Simulation summary

compound	system	functional	maximum restoring force F_max on H [eV/Å]	upward displacement of the H atom at maximum force [angstrom]	ejection angle from the surface normal as the H clears the surface [degrees]	kinetic energy of H parallel to the surface at the moment of escape [eV]	kinetic energy in the slab upon escape of the hydrogen atom [eV]	maximum atomic displacement in the slab as the H atom clears the surface [angstrom]
GaN(0001), with H on three in four of the top Ga atoms	recoil ejection of H from the surface, 3.63 eV H recoil perpendicular to and away from the surface, outermost site, 1 H–Ga surface bond, cell area 1.05 nm², 0 K, one run	r2SCAN molecular dynamics	2.70	0.53	2	0.00	0.01	0.03
H-terminated Si(111) with an additional 5.2 H per nm²	recoil ejection of H from the surface, 4.29 eV H recoil perpendicular to and away from the surface, outermost site, 1 H–Si surface bond, cell area 1.15 nm², 0 K, one run	r2SCAN molecular dynamics	2.73	1.15	90	0.21	0.12	0.58
AlN(10-10), with one OH on each top Al and one H on each top N	recoil ejection of H from the surface, kick along the outward normal to the H atom, which has 1 H-O bond to the surface and is outermost, 0.93 nm² cell at 0 K, one trajectory after a recoil of 6.419 eV	r2SCAN molecular dynamics	5.68	0.71	61	0.54	0.10	0.35